First-principles data

[r²SCAN+rVV10] free-standing (101) slab of tetragonal (P42/nmc) Hf0.5Zr0.5O2 with 5 cation layers, indexed on a 3.6 × 3.6 × 5.2 Å cell, Hf and Zr in alternate planes, with 1 NH3 taken up on each face per 45 Å² cell (remark: not checked against measurements): E(parent bulk) − E(monoclinic P21/c bulk) = 94.9 meV per cation
[r²SCAN on r²SCAN+rVV10 geometries] substrate-free HfO2 film with a thickness of 3 cation layers, cut parallel to the (111) plane of the polar Pca21 crystal, polar axis c, bare (remark: not checked against measurements): E(parent bulk) − E(monoclinic P21/c bulk) = 61.7 meV per cation, vacuum level (VL) offset of the +P face with respect to the −P face = -1.19 eV
[r²SCAN+rVV10] substrate-free ZrO2 film with a thickness of 2 cation layers, cut parallel to the (010) plane of the polar Pca21 crystal, polar axis c, with 2 × (O replaced by 2 F) on each face per 27 Å² cell (remark: not checked against measurements): E(parent bulk) − E(monoclinic P21/c bulk) = 34.8 meV per cation